When the 8-cation-layer unsupported (100) slab of anatase TiO2 (space group I41/amd) (2×1 cell, with 4 × (O replaced by 2 F) on each face per 72 Å² cell) is calculated with r2SCAN+rVV10 (remark: not checked against measurements), the surface stress along the cell's 7.55 Å edge (positive if tensile) is 0.21 N/m, the surface stress perpendicular to the cell's 7.55 Å edge (positive if tensile) is 0.35 N/m and the magnitude of the shear surface stress along the cell's 7.55 Å edge is 0.00 N/m.